First-principles data

## pristine Cu(110), surface Cu atom (bonded to 7 Cu, and to C and Co of the adsorbate; 0.1 Å above the adsorbate-free surface's top heavy atom; one of 3 alike) beside the adsorbed product of the step CoCp(CO)2 → Co(C5H5)(CO)* + CO*, coverage 0.93 per nm²
r2SCAN+rVV10 results
remark: the product may have lower forms
shortest bond length Cu-Cu: 2.44 Å
longest bond length Cu-Cu: 2.57 Å
bond length Cu-C (to the adsorbate): 2.25 Å
bond length Cu-Co (to the adsorbate): 2.62 Å